* amorphous Ge22Se44.5Te33.5: r2SCAN+D3 (remark: a learned potential made the glass) formation energy -0.0660 eV/atom
* amorphous As$_{18}$Si$_{11}$Te$_{58.2}$Se$_{12.8}$: r2SCAN+D3 (remark: a learned potential made the glass) formation energy 0.0236 eV/atom
* amorphous 66Al$_2$O$_3$–34Y$_2$O$_3$ (mol%): DFT-r2SCAN (remark: a learned potential made the glass) formation energy -3.374 eV/atom
* amorphous Ge18Si15As11Se56: r2SCAN+D3 (remark: a learned potential made the glass) formation energy -0.221 eV/atom
* amorphous As19Ge17Te64: r2SCAN+D3 (remark: a learned potential made the glass) formation energy 0.0735 eV/atom
* amorphous Si58Sr28Y14 oxynitride with 36% N: DFT-r2SCAN (remark: a learned potential made the glass) formation energy -2.464 eV/atom
* amorphous Al$_{0.51}$Si$_{0.49}$O$_{1.004}$N$_{0.494}$: DFT-r2SCAN (remark: a learned potential made the glass) formation energy -2.334 eV/atom
* amorphous 81.7SiO$_2$–7.5Sc$_2$O$_3$–10.8MgO (mol%): DFT-r2SCAN (remark: a learned potential made the glass) formation energy -2.996 eV/atom
* amorphous Ge39Se42.1S18.9: r2SCAN+D3 (remark: a learned potential made the glass) formation energy -0.205 eV/atom
* amorphous Sb$_{24}$As$_{23}$Te$_{53}$: r2SCAN+D3 (remark: a learned potential made the glass) formation energy 0.0507 eV/atom
* amorphous Si$_{0.74}$Mg$_{0.26}$O$_{1.02}$N$_{0.48}$: DFT-r2SCAN (remark: a learned potential made the glass) formation energy -2.242 eV/atom
* amorphous Ge$_{20}$Si$_{10}$Te$_{70}$: r2SCAN+D3 (remark: a learned potential made the glass) formation energy 0.0392 eV/atom
* glassy Si-Sc-O-N (cation ratio Si:Sc = 83:17, N/(N+O) = 0.25): DFT-r2SCAN (remark: a learned potential made the glass) formation energy -2.484 eV/atom
* amorphous Si oxynitride with 20% N: DFT-r2SCAN (remark: a learned potential made the glass) formation energy -2.458 eV/atom
* amorphous 35.2Al$_2$O$_3$–59.2SiO$_2$–5.6La$_2$O$_3$ (mol%): DFT-r2SCAN (remark: a learned potential made the glass) formation energy -3.076 eV/atom
* amorphous Ge$_{25}$As$_{16}$Te$_{59}$: r2SCAN+D3 (remark: a learned potential made the glass) formation energy 0.0673 eV/atom
* amorphous As$_{39}$Si$_{11.5}$Te$_{41.1}$Se$_{8.4}$: r2SCAN+D3 (remark: a learned potential made the glass) formation energy 0.0505 eV/atom
* amorphous SiO$_{1.195}$N$_{0.537}$: DFT-r2SCAN (remark: a learned potential made the glass) formation energy -2.226 eV/atom
* amorphous Ge22Si12Te66: r2SCAN+D3 (remark: a learned potential made the glass) formation energy 0.0378 eV/atom
* amorphous 44.6La$_2$O$_3$–33.9Al$_2$O$_3$–12.5SiO$_2$–8.9TiO$_2$ (mol%): DFT-r2SCAN (remark: a learned potential made the glass) formation energy -3.422 eV/atom
* amorphous Ge24Sb22Si6Te34.6S13.4: r2SCAN+D3 (remark: a learned potential made the glass) formation energy -0.0444 eV/atom
* amorphous Al55Si36La9 oxynitride with 19% N: DFT-r2SCAN (remark: a learned potential made the glass) formation energy -2.707 eV/atom
* amorphous Sb$_{19}$Ge$_{12}$Se$_{69}$: r2SCAN+D3 (remark: a learned potential made the glass) formation energy -0.154 eV/atom
* amorphous As$_{27}$Ge$_6$Ga$_5$Te$_{39.7}$S$_{22.3}$: r2SCAN+D3 (remark: a learned potential made the glass) formation energy -0.0425 eV/atom
* amorphous 92SiO$_2$–8TiO$_2$ (mol%): DFT-r2SCAN (remark: a learned potential made the glass) formation energy -2.922 eV/atom
* amorphous 94.2SiO$_2$–5.8Ta$_2$O$_5$ (mol%): DFT-r2SCAN (remark: a learned potential made the glass) formation energy -2.924 eV/atom
* amorphous Ge40Ga12Se48: r2SCAN+D3 (remark: a learned potential made the glass) formation energy -0.211 eV/atom
* amorphous Sb$_{25}$Te$_{75}$: r2SCAN+D3 (remark: a learned potential made the glass) formation energy 0.0294 eV/atom
* amorphous 38.5Al$_2$O$_3$–33.8SiO$_2$–15.4La$_2$O$_3$–12.3TiO$_2$ (mol%): DFT-r2SCAN (remark: a learned potential made the glass) formation energy -3.226 eV/atom
* amorphous Si41Al33La26 oxide: DFT-r2SCAN (remark: a learned potential made the glass) formation energy -3.211 eV/atom
* amorphous As22Se78: r2SCAN+D3 (remark: a learned potential made the glass) formation energy 0.0238 eV/atom
* amorphous Si$_{0.39}$Sr$_{0.39}$Ta$_{0.22}$O$_{0.914}$N$_{0.537}$: DFT-r2SCAN (remark: a learned potential made the glass) formation energy -2.379 eV/atom